DFT results

[r2SCAN-L] Zr2MnCu (Immm, no. 71) (remark: doubtful: it includes the strain energy of another functional's geometry): energy relative to the P4/mmm order with 33% unlike pairs = 24.67 meV/atom
[EAM (force field)] FeCoAl2 (I4/mmm, no. 139): energy relative to the P4/mmm order with 33% unlike pairs = -6.413 meV/atom